First-principles data

We ran r2SCAN ΔSCF on the mean line of the regular Ru atoms inside the electrode in a stack of metal-insulator-metal structure with Ru(0001) electrodes and an amorphous Al2O3 dielectric (remark: one small model of the interface; the stack has a lower, rebuilt form) and found that its Ru 3d binding-energy shift from gaseous RuO4 (Fermi-level reference for the solid, vacuum-level reference for the gas) is -15.13 eV.
We ran LC-ωPBE-D3(BJ)/SMD//B3LYP-D4 on Si-O bond cleavage in the Si(OH)3-OC(O)CH3 cluster model of deposited SiO2 by H3PO4 in aqueous solution (3 further explicit waters, etchant at 1 mol/L, associative path) (remark: this method missed its lab check) and found that its ΔG‡ at 25 °C (maximum rise in G from the reactants or any prior minimum) is 39.5 kJ mol⁻¹ and its log10 of the per-bond transition state theory rate in s⁻¹ at 25 °C in 1 M etchant is 5.9.
We ran transition-state theory on r2SCAN+rVV10 on the reaction Ge-Se + H2O → Ge-OH + H-Se of one molecule with one Ge-Se bond in glassy GeSe2 (at one 2.41 Å bond picked for a low transition state, with the attacked Ge bonded to 4 Se, and the leaving Se to 2 Ge at an angle of 108° to the bond) (remark: not checked against measurements; a learned potential made the glass; the highest of 2 saddles; no tunnelling or back reaction) and found that its log₁₀(k0/s⁻¹) at 25 °C, with the zero-point term absorbed into the prefactor k0 is 11.8, its log10 of the reaction rate constant k in s⁻¹ at 400 °C, starting from the molecular precursor state beside the bond is 6.5, its log10 of the reaction rate per bond in s⁻¹ at 400 °C, in equilibrium with the gas at 1 bar is 2.8, its log₁₀(k0/s⁻¹) at 400 °C, with the zero-point term absorbed into the prefactor k0 is 11.6, its log10 of the reaction rate constant k in s⁻¹ at 900 °C, starting from the molecular precursor state beside the bond is 8.5 and its log10 of the reaction rate per bond in s⁻¹ at 900 °C, in equilibrium with the gas at 1 bar is 3.8.
When the etch step (*Si)SiH3 → *SiH + SiH2(g) (SiH2 leaving; once the site has reacted with 2 H2) on Si0.5Ge0.5(100)-(2×1), with one H on each dimer atom (at the Si that starts bonded to H at 1.48, H at 1.49, H at 1.49 and Si at 2.35 Å, whose 1.48 Å bond breaks, whose 2.35 Å bond breaks, 1.22 nm² cell) is calculated with HSE06-D3(BJ)//r2SCAN+rVV10 with a ωB97M-V cluster correction (remark: r2SCAN+rVV10 missed its lab check on barriers; a lower path may exist; may include the relief of strain in an etched pit; no saddle was found; one random arrangement of the alloy), the energy barrier is 2.59 eV.